Relaxed structures from a DFT study of the gas-phase oxidative addition RhCp(CO) + H2S → RhHCp(SH)(CO)

They can include metastable forms and fragments. Learned potentials proposed many of the starting structures.

A free molecule (6 C, 7 H, 1 O, 1 Rh and 1 S atoms, singlet), relaxed in ωB97X-D3(BJ):
16
pbc="F F F"
Rh 0.152 0.669 -0.185
C 0.19 -0.903 1.472
H 0.712 -0.777 2.42
C -1.167 -0.494 1.193
H -1.857 -0.039 1.903
C -1.471 -0.867 -0.146
H -2.421 -0.708 -0.654
C -0.293 -1.424 -0.726
H -0.186 -1.794 -1.744
C 0.721 -1.472 0.298
H 1.738 -1.834 0.16
C 0.479 2.341 0.571
O 0.682 3.375 1.002
H -0.588 1.512 -1.24
S 1.972 1.053 -1.591
H 1.338 1.361 -2.732

The reactants' complex (6 C, 7 H, 1 O, 1 Rh and 1 S atoms, singlet), relaxed in ωB97X-D3(BJ):
16
pbc="F F F"
Rh -0.367 0.411 -0.244
C 1.262 -1.198 -0.24
H 1.97 -1.351 -1.054
C 1.474 -0.331 0.902
H 2.367 0.269 1.079
C 0.359 -0.435 1.755
H 0.218 0.072 2.708
C -0.595 -1.291 1.094
H -1.56 -1.592 1.503
C 0.017 -1.84 -0.09
H -0.426 -2.571 -0.764
C -2.062 1.084 -0.423
O -3.113 1.536 -0.558
S 0.528 1.986 -1.635
H -0.187 2.039 -2.775
H 0.114 3.21 -1.257
